First-principles data

- CsAlSiO4 (C2): LDA configurational energy (Pna21 ordering taken as zero) 15.62 meV per atom
- Ta₂Mo₃Co₃ (Amm2, orthorhombic), at 7.5 GPa: PBE density of states within about 0.2 eV of the Fermi energy 1.223 states/eV per atom
- Y₂VPO₈ (I4̄m2, tetragonal), -3% biaxial strain in the (001) plane, other dimensions held: B3LYP calculated E_gap 5.0 eV
- InAl₂Sb₃ (P1, triclinic), +3% uniaxial strain along [001]: r2SCAN0 calculated smallest direct gap 2.232 eV
- ScGe₂SbTe₅ (P3m1, trigonal): LDA formation energy -0.4 eV per atom
- zirconium(IV) iodide (P2/c, monoclinic), +1.2% uniaxial strain along [100]: PBE+D3(BJ) cell volume per atom 40 Å3/atom
- BiNbO4 (Cmmm): PBE ρ 7.006 g/cm^3, ⟨dNN⟩ 2.052 Å, a-axis lattice constant 7.238 Å, unit cell dimension b 7.362 Å, lattice constant c 3.255 Å, average Nb-site bond length (6 nearest neighbors) 2.028 Å; vs lab value: BiNbO4 (phase not stated): density = 7.297 g/cm³ (from XRD lattice parameters)
- CaCu₂O₄ (I4₁/a, tetragonal), -4.5% biaxial strain in the (001) plane, other dimensions held: PBEsol calculated E_gap 0.7 eV